1. the reactant complex of the gas-phase ligand exchange TiH3Cl + AlH3 → TiH4 + AlH2Cl, singlet: ωB97X-D3(BJ) Mayer bond index of the additional H–Al bond joining the two reactants 0.65, Hirshfeld charge of the first reactant fragment -0.17 e
2. post-reactive complex for GaH2(C2H5) + AlH3 → GaH3 + AlH2(C2H5) (ligand exchange, gas phase), 2S+1 = 1: ωB97X-D3(BJ) Mayer bond index of the additional H–Al bond joining the two reactants 0.46, Hirshfeld charge of the first reactant fragment -0.05 e